DFT results

Crystal & Case & Functional & Mean separation of the defect's nitrogen atom from 2 neighbouring tungsten atoms [Å] & net spin magnetic moment [μB] \\
\hline
2H-WSe₂ & nitrogen substitutional on selenium adjacent to a rhenium substitutional on tungsten, 2H polytype, at the measured lattice, charge 0, Cs symmetry & r²SCAN & 2.012 & 0 \\